Calculated properties

hexagonal InN$_{2}$ZnZr$_{4}$ [P-6m2, no. 187] by SevenNet-0 (machine-learned potential) -> lowest zone-centre optic mode frequency (negative when imaginary) 51.45 cm-1
rhombohedral molybdenum(IV) oxide [R3m, no. 160] by rVV10 -> lowest zone-centre optic mode frequency (negative when imaginary) 447.5 cm-1
BaAl2S4 [I422] by LDA -> lowest zone-centre optic mode frequency (negative when imaginary) 44.64 cm-1
Cd5Se3Te2 [Immm] by PET-OMat-S (machine-learned potential) -> lowest zone-centre optic mode frequency (negative when imaginary) -44.61 cm-1
tetragonal Ir$_{3}$Li [P4/mmm, no. 123] by SevenNet-l3i5 (machine-learned potential) -> lowest zone-centre optic mode frequency (negative when imaginary) 45.53 cm-1
Mn2CoAl [F-43m], -3% biaxial strain in the (110) plane by PBEsol (remark: doubtful) -> lowest zone-centre optic mode frequency (negative when imaginary) 256.0 cm-1
NbRuIrMo [Pmmm] by SevenNet-l3i5 (machine-learned potential) -> lowest zone-centre optic mode frequency (negative when imaginary) -75.59 cm-1
Mo2AlC [R-3m] by r2SCAN -> lowest zone-centre optic mode frequency (negative when imaginary) 141.3 cm-1